First-principles data

crystal, symmetry, system, functional, result
YCu, Pm-3m, (110) surface, r²SCAN, work function Φ 3.3 eV
Sn4Ti8ON3, P-3m1, -, r²SCAN, mass per unit volume 6.57 g/cm³; formation energy with respect to competing phases 56 meV per atom; atomisation energy per atom 5.45 eV/atom; electronic density of states at the Fermi level N(EF) 0.77 per eV per atom